Simulation summary

[transition-state theory on r2SCAN+rVV10] clean Ru(0001), reaction Ru(EtCp)2 → C14H17Ru* + H* (by C-H scission; Ru(EtCp)2 = bis(ethylcyclopentadienyl)ruthenium) at a full inhibitor layer of pentanenitrile (bound by BuCN → C5H8N* + ½ H2; 2.5 per nm²), less one molecule per cell,, 1.57 nm² surface unit cell, gas-phase pressure of 10 Pa (remark: not checked against measurements; with estimated vibrations): Arrhenius parameter Ea for the rate constant from the adsorbed state at 250 °C = 0.85 eV, log10 of the frequency factor for reaction of the adsorbed molecule in s⁻¹ at 250 °C = 13.1, log10(k/s⁻¹) from the adsorbed state at 250 °C = 4.9, log10 kr (reverse reaction, kr in s⁻¹) at 250 °C = 4.6, log10 of the reactive sticking coefficient at 250 °C = -2.3
[transition-state theory on rev-vdW-DF2//r2SCAN+rVV10] amorphous SiO2 surface with an OH density of 4.1 nm⁻², reaction OH* + EtOH → OEt* + H2O (EtOH = ethanol), 1.45 nm² surface unit cell, gas-phase pressure of 10 Pa (remark: this method missed its lab check on sticking probabilities; a higher saddle may lie on the way; one patch of a glass that a learned potential made; the saddle covers only part of the step; the slab has a lower form): Arrhenius parameter Ea for the rate constant from the adsorbed state at 250 °C = 1.18 eV, log10(k/s⁻¹) from the adsorbed state at 250 °C = 0.1, log10 kr (reverse reaction, kr in s⁻¹) at 250 °C = 6.0, log10 of the reactive sticking coefficient at 250 °C = -8.5